Simulation summary

With transition-state theory on optB88-vdW//r2SCAN+rVV10, we obtain for the reaction PhPO3H2 → C6H6O3P* + H* (by O-H scission, opening one of the surface's Si-O bonds; PhPO3H2 = phenylphosphonic acid) on SiOCH model surface of methylated a-SiO2 (2.8 Si-CH3/nm², 1.4 OH/nm²) (1.45 nm² cell, gas at 10 Pa) (remark: r2SCAN+rVV10 missed its lab check on sticking probabilities; a lower path may exist; one patch of a glass that a learned potential made; the slab may have a lower form; with estimated vibrations) a log10 of the forward rate constant from the adsorbed state (s⁻¹) at 250 °C of -4.7. Calculations on the reaction Si3H8 → SiH(SiH3)2* + H* on amorphous HfO2 with 6.7 OH/nm² (1.19 nm² cell, gas at 10 Pa) with transition-state theory on ωB97M-V//r2SCAN+rVV10 (remark: r2SCAN+rVV10 missed its lab check on sticking probabilities; one patch of a glass that a learned potential made; with estimated vibrations) yield a log10 of the forward rate constant from the adsorbed state (s⁻¹) at 250 °C of 0.2.